Crystal & Symmetry & Method & Intensity reflection coefficient at 450 nm [%] & Intensity reflection coefficient at 550 nm [%] & Intensity reflection coefficient at 633 nm [%] & Intensity reflection coefficient at 650 nm [%] \\
\hline
HfPt$_{8}$Cu$_{2}$ & No. 12 & r²SCAN & 57 & 64 & 67 & 68 \\
Ca$_{8}$Au$_{2}$N$_{3}$ & No. 12 & r²SCAN & 28 & 18 & 15 & 13 \\
Zr3RhIrIn3 & P-6 & r²SCAN & 51 & 57 & 57 & 58 \\
SrZn$_{2}$ & No. 194 & r²SCAN & 59 & 66 & 65 & 64 \\
MgGaN & No. 129 & r²SCAN & 39 & 60 & 67 & 68 \\
La$_{2}$SiTe & No. 194 & r2SCAN+rVV10 & 37 & 28 & 31 & 32 \\
TiNbC & No. 166 & r²SCAN & 48 & 48 & 50 & 50 \\
ScTi2Ru3 & P4/mmm & r²SCAN & 59 & 54 & 59 & 59 \\
Y$_{8}$Ga$_{3}$Te$_{4}$Se & No. 166 & r2SCAN+rVV10 & 33 & 31 & 35 & 35 \\
ScFeB$_{4}$ & No. 55 & r²SCAN & 44 & 43 & 48 & 48 \\
CuZr6N4 & Cmcm & r²SCAN & 48 & 55 & 58 & 58 \\
MnNi$_{2}$ & No. 141 & r²SCAN & 55 & 57 & 58 & 58 \\